DFT results

Experiment gives ZnS (phase not stated) an electronic permittivity of 5.17. Experiment gives ZnS (wurtzite, P63mc) a size of the birefringence of 0.004 (single crystal, at 1400 nm). Experiment gives ZnS (β, F-43m) a refractive index of 2.36 (single crystal, at 600 nm).
Task: estimate the r²SCAN shifted to the HSE06 gap result for trigonal ZnS [P3m1].
Answer: static index of refraction (electronic only) 2.28, high-frequency relative permittivity 5.21, refractive index at 589 nm 2.37, zero-frequency electronic birefringence Δn(0) 0.003, birefringence value (Δn) at λ = 589 nm 0.004 and Vd 20